Simulation summary

Q: What does r2SCAN meta-GGA give for N on O's site in amorphous InGaZnO4 of low density (4.75 g/cm³) (at an O site originally bonded to Ga at 1.88 Å, Zn at 2.01 Å, In at 2.26 Å, In at 2.45 Å) (remark: a learned potential made the glass; not checked against measurements, and a related check on crystals missed; a single hole may be bound too weakly; one site in one model)?
A: The (+/0) CTL below the CBM is 0.43 eV, the (0/-) CTL below the CBM is 0.85 eV, the (+/0) CTL above the VBM is 1.01 eV and the (0/-) CTL above the VBM is 0.59 eV.

Task: estimate the optB88-vdW//r2SCAN+rVV10 result for the reaction [C4H10N]* + MoO2Cl2 → Cl* + [C4H10N]MoO2Cl* at a full inhibitor layer of butylamine (bound by BuNH2 + OH* → C4H10N* + H2O; 3.6 per nm²), less one molecule per cell, on a-Al<sub>2</sub>O<sub>3</sub> with an OH site density of 7.2 sites/nm² (in-plane cell area 1.11 nm²) (remark: not checked against measurements; one patch of a glass that a learned potential made; other bonds change too; the slab has a lower form).
Answer: reaction energy from the separated reactants to the adsorbed products -1.77 eV and overall reaction energy, separated reactants to separated products 0.49 eV

Q: What does RPBE//rev-vdW-DF2 give for W(CO)<sub>6</sub> on tetragonal WSi<sub>2</sub>(112) with Si termination (remark: the same calculation in rev-vdW-DF2 missed its lab check)?
A: The E<sub>ads</sub> (negative if bound) is 0.83 eV and the ΔE<sub>f</sub> [W(s), CH<sub>4</sub>(g), H<sub>2</sub>O(g), H<sub>2</sub>(g) reference] is 12.73 eV.

Task: estimate the ωB97M-V//ωB97X-D3(BJ) result for gaseous IrCl(PF3) (name: chloro(trifluorophosphine)iridium) (remark: not a one-electron transition, so may not be a spectrum's first strong band).
Answer: Ir 5d character of the orbital vacated on vertical ionization 52 %, Cl 3p character of the orbital vacated on vertical ionization 41 % and RMS radius of the vertically ionized orbital 1.7 Å

Task: estimate the scalar-relativistic CCSD(T) result for an isolated neutral P–In atom pair (spin treatment: unrestricted, state: lowest found) (remark: unlike r2SCAN's).
Answer: difference between the numbers of majority- and minority-spin electrons at 2 Å 0.00

Q: What does r2SCAN-D4//ωB97X-D3(BJ) give for the gas-phase dissociative electron attachment e⁻ + MoCp2H → MoCp2⁻ + H (remark: not checked against measurements)?
A: The 0 K thermochemical limit for the reaction is 2.16 eV.

Task: estimate the BEEF-vdW on rev-vdW-DF2 geometries result for an ordered monolayer of the silanetriol C4H12O3Si (O-H* + R-Si(OH)3 → O-Si(OH)2R* + H2O, R = butyl) on α-quartz SiO<sub>2</sub>(0001) surface with a geminal silanol density of 9.7 nm⁻² (4.87 × 10¹⁴ molecules/cm², 1 per cell) (remark: this kind of calculation missed its lab check; such changes were mostly too negative; the silanes aren't cross-linked; includes a rearrangement of the surface).
Answer: vacuum level shift ΔE<sub>vac</sub> on coating, excluding band bending -1.42 eV

Q: What does r2SCAN-D4//ωB97X-D3(BJ) give for e + MnOCl → Cl + MnO+ + 2e (dissociative ionization, gas phase) (remark: not checked against measurements)?
A: The 0 K thermochemical limit for the reaction is 12.49 eV.

Task: estimate the ωB97M-V//ωB97X-D3(BJ) result for the gas-phase reaction of CuI with SiH<sub>3</sub> to give atomic copper and SiH<sub>3</sub>I.
Answer: Eckart tunneling correction factor for the highest transition state at 100 °C 1, Eckart tunneling correction factor for the highest transition state at 200 °C 1, Eckart tunneling correction factor for the highest transition state at 300 °C 1 and Eckart tunneling correction factor for the highest transition state at 400 °C 1

Task: estimate the r2SCAN with semicore states result for an O atom (bonded to 2 Ga and 1 Zn at 1.84 to 1.97 Å) in amorphous oxide with a metal composition of In:Ga:Zn = 2:1:1 (quenched structure 1, no defects) (remark: such values missed their lab check; a learned potential made the glass).
Answer: ¹⁷O C_Q 3.81 MHz

Task: estimate the r2SCAN meta-GGA result for In at a substitutional site in diamond cubic silicon (space group Fd-3m) (defect charge of -1).
Answer: isotropic on-site force constant of In 11.0 eV/Å²

Q: What does ωB97X-D3(BJ) give for gaseous OsO2(OH)2?
A: The total dipole moment is 2.45 D.

Task: estimate the B2GP-PLYP-D3(BJ)//ωB97X-D3(BJ) result for gaseous MnO(OH)2⁺ (triplet, cation of: dihydroxooxomanganese) (remark: the singlet is spin-contaminated, so the true gap is probably about twice this; a ground state's spin is unsure).
Answer: ΔE(triplet → singlet) excluding zero-point energy -1.58 eV

Task: estimate the scalar-relativistic r2SCAN result for an isolated neutral V–Ag atom pair (classical trajectories on the repulsive branch of the lowest potential curve found, V impinging on stationary Ag, laboratory impact energy) (remark: not checked against measurements).
Answer: stopping cross section due to elastic nuclear collisions at 147 eV 258 eV Å², stopping cross section due to elastic nuclear collisions at 442 eV 480 eV Å², stopping cross section due to elastic nuclear collisions at 1472 eV 886 eV Å² and stopping cross section due to elastic nuclear collisions at 4417 eV 1390 eV Å²

Task: estimate the HISS result for O vacancy with added H near the amorphous SiO<sub>2</sub>/amorphous InGaZnO<sub>4</sub> interface (within non-crystalline SiO<sub>2</sub>, 1.6 Å from interface no. 1) (remark: one site in one model; the passivant doesn't stay bonded at the defect; not checked against measurements).
Answer: detachment energy of hydrogen as a free atom when the Fermi level lies at the conduction band edge of amorphous InGaZnO<sub>4</sub> 2.14 eV

Task: estimate the scalar-relativistic CCSD(T) result for an isolated neutral Na–Sn atom pair (lowest-energy state found, classical scattering from the repulsive branch, as a function of c.m. collision energy) (remark: not checked against measurements).
Answer: σ<sub>m</sub> at 100 eV 3.62 Å², σ<sub>m</sub> at 300 eV 2.18 Å², σ<sub>m</sub> at 1000 eV 1.06 Å² and σ<sub>m</sub> at 3000 eV 0.502 Å²